Simulation summary

Compound & Space group & Theory & ΔE$_{f}$ [eV atom⁻¹] \\
\hline
rhombohedral TcMnO$_{3}$ & No. 155 & DFT-HSE06 & -1.71 \\